{"formula": "rearranged form of bare monoclinic HfO2(001), then modified (O replaced by 2 Br: 2.8 per nm²)", "case": "recoil ejection of Br from the surface, kick along the outward normal to the Br atom, which has 1 Br-Hf bond to the surface and is outermost, 1.06 nm² cell at 0 K", "xc": "r2SCAN molecular dynamics", "remark": "not checked against measurements; the fragment may still share charge with the slab where its flight was stopped", "threshold recoil energy [eV]": 5.58, "ratio of the threshold recoil energy to the frozen-atom removal energy": 1.11}